Computed values

| compound | space group | case | theory | remark | ¹H A-tensor principal component of least magnitude [MHz] | intermediate-magnitude principal value of the ¹H hyperfine tensor [MHz] | ¹H principal hyperfine coupling constant (largest in magnitude) [MHz] |
|---|---|---|---|---|---|---|---|
| diamond cubic Si | Fd-3m | Au on Si's site next to interstitial H, charge 0, spin 1, about Cs symmetry, nucleus: H with 1 Si at 1.69 Å and 1 Au at 1.71 Å, part of the defect, 1.71 Å from the atom with the most spin | HSE06 | the ground state is unsure | -12.2 | -15.8 | -16.9 |